We ran PBEsol on BaSrI2Cl2 (R3m, No. 160) (remark: doubtful: the cell and its end members may not have kept one structure) and found that its formation energy referenced to the R-3m phases of BaSrCl4 and BaSrI4 is 82.71 meV atom⁻¹.